1. MgPdPt4As (space group P4/mmm): r2SCAN (remark: metallic, and in good metals electrons carry most of the heat) K/G 2.63, v_l 4.42 km/s, transverse sound velocity 2.22 km/s, Debye velocity 2.49 km/s, Θ_D 295 K, minimal lattice thermal conductivity (k_min) 0.78 W/mK
2. tetragonal Ag₂Y₅Te (space group I4/mcm): r2SCAN (remark: metallic, and in good metals electrons carry most of the heat) K/G 2.27, v_l 3.93 km/s, transverse sound velocity 2.07 km/s, Debye velocity 2.32 km/s, Θ_D 230 K, minimal lattice thermal conductivity (k_min) 0.50 W/mK
3. monoclinic BiLa₄SbS₂ (space group P2/m): r2SCAN+rVV10 (remark: metallic, and in good metals electrons carry most of the heat) K/G 1.82, v_l 4.24 km/s, transverse sound velocity 2.39 km/s, Debye velocity 2.66 km/s, Θ_D 254 K, minimal lattice thermal conductivity (k_min) 0.52 W/mK
4. tetragonal RhCeSi₃ (space group I4mm): r2SCAN (remark: metallic, and in good metals electrons carry most of the heat) K/G 1.86, v_l 5.77 km/s, transverse sound velocity 3.23 km/s, Debye velocity 3.59 km/s, Θ_D 412 K, minimal lattice thermal conductivity (k_min) 1.0 W/mK